formula, symmetry, case, theory, remark, result, measured
cubic VCoSi, No. 216, -, LDA, doubtful, mean electronic relative permittivity 29.17, -
monoclinic Mo₄S₃Se₄Te, No. 6, "neutral V_Mo defect (next to 3 S, 1 Se and 2 Te), 24 atoms per supercell", PBE+D3(BJ), -, mean outward shift of the defect site's first shell of neighbours -0.064 Å; largest shift of a host atom 0.207 Å, -
TiAl₂, -, "(001) slab, t ≈ 12 Å, outermost Al atoms replaced with Ge", LDA, -, density of states within about 0.2 eV of the Fermi level 0.525 states/eV per atom, -
orthorhombic W₂C, No. 60, "(001) slab, 7.8 Å thick film", PBEsol, -, work function 4.06 eV, "W2C (phase not stated): work function = 4.58 eV (Richardson value, A = 190 A/cm2K2, thermionic emission)"
rhombohedral C₄Si, No. 166, "(101̄1) slab, 9.5 Å thick film", PBEsol, -, work function 5.14 eV, -
Zr₂CS MAX phase, No. 194, "Se_S defect, on 1 of 8 sublattice sites", AM05, doubtful: it includes the strain energy of another functional's geometry, substitution energy 0.65 eV, -
tetragonal Mn₂B, No. 140, "(101) slab, 8.0 Å thick film", revPBE, doubtful, density of states within about 0.2 eV of the Fermi level 1.232 states/eV per atom, -
monoclinic GaB₅As₆, No. 8, "Se_As defect (site 5 of 6), on 1 of 18 sublattice sites", PBEsol, doubtful: it includes the strain energy of another functional's geometry, substitution energy 1.52 eV, -